Simulation summary

r²SCAN run on Rb₂Na₂BaF₇ [C2/m, No. 12] finished: nearest-neighbour bond length d(Na–F) = 2.16 angstrom, closest F–F contact distance = 2.29 angstrom, nearest-neighbour bond length d(Ba–F) = 2.64 angstrom, nearest-neighbour bond length d(Rb–F) = 2.71 angstrom
r2SCAN+U run on Ba₂Np₂O₇ [Imma, No. 74] finished: nearest-neighbour bond length d(Np–O) = 2.02 angstrom, nearest-neighbour bond length d(Ba–O) = 2.57 angstrom
r2SCAN+U run on Mg₄FeO₅ [P1̄, No. 2] finished: nearest-neighbour bond length d(Mg–O) = 2.08 angstrom, nearest-neighbour bond length d(Fe–O) = 2.11 angstrom
r²SCAN run on LiPd₇ [Fm3̄m, No. 225] finished: nearest-neighbour bond length d(Li–Pd) = 2.74 angstrom, closest Pd–Pd contact distance = 2.74 angstrom
r2SCAN+rVV10 run on Cs3Li2I5 [Imm2] finished: nearest-neighbour bond length d(Li–I) = 2.74 angstrom, nearest-neighbour bond length d(Cs–I) = 3.83 angstrom
r²SCAN run on La₃Ru₂Ge₄ [C2/m, No. 12] finished: nearest-neighbour bond length d(Ru–Ge) = 2.45 angstrom, nearest-neighbour bond length d(La–Ge) = 3.11 angstrom
r²SCAN run on Y₅Sc₄ [Fmmm, No. 69] finished: closest Sc–Sc contact distance = 3.33 angstrom, nearest-neighbour bond length d(Y–Sc) = 3.37 angstrom, closest Y–Y contact distance = 3.41 angstrom
r²SCAN run on Sr₃Mg₄Ga₄ [Immm, No. 71] finished: closest Ga–Ga contact distance = 2.61 angstrom, nearest-neighbour bond length d(Mg–Ga) = 2.74 angstrom, nearest-neighbour bond length d(Sr–Ga) = 3.40 angstrom
r²SCAN run on BaAu₅Ga₂ [Pnma, No. 62] finished: nearest-neighbour bond length d(Au–Ga) = 2.53 angstrom, nearest-neighbour bond length d(Ba–Au) = 3.37 angstrom
r²SCAN run on Ir₂NbSi [Cmcm, No. 63] finished: nearest-neighbour bond length d(Ir–Si) = 2.38 angstrom, nearest-neighbour bond length d(Nb–Si) = 2.63 angstrom
r2SCAN+rVV10 run on EuBr₂·6H₂O [P321, No. 150] finished: nearest-neighbour bond length d(O–H) = 0.97 angstrom, nearest-neighbour bond length d(H–Br) = 2.37 angstrom, nearest-neighbour bond length d(Eu–O) = 2.55 angstrom
r²SCAN run on Sr2Pd3Au [R-3m] finished: nearest-neighbour bond length d(Pd–Au) = 2.79 angstrom, nearest-neighbour bond length d(Sr–Pd) = 3.27 angstrom
r²SCAN run on Y2Ru2Sn2C [C2/m] finished: nearest-neighbour bond length d(Ru–C) = 1.85 angstrom, nearest-neighbour bond length d(Ru–Sn) = 2.62 angstrom, nearest-neighbour bond length d(Y–C) = 2.70 angstrom
r2SCAN+rVV10 run on MgCdTeSe [I2₁2₁2₁, No. 24] finished: nearest-neighbour bond length d(Mg–Se) = 2.58 angstrom, nearest-neighbour bond length d(Cd–Se) = 2.69 angstrom, nearest-neighbour bond length d(Mg–Te) = 2.76 angstrom
r²SCAN run on ScHf₃Ni₄ [Pm, No. 6] finished: closest Ni–Ni contact distance = 2.56 angstrom, nearest-neighbour bond length d(Hf–Ni) = 2.60 angstrom, nearest-neighbour bond length d(Sc–Ni) = 2.64 angstrom
r²SCAN run on V₃Ru₄Ge [R3̄m, No. 166] finished: nearest-neighbour bond length d(V–Ru) = 2.55 angstrom, nearest-neighbour bond length d(Ru–Ge) = 2.56 angstrom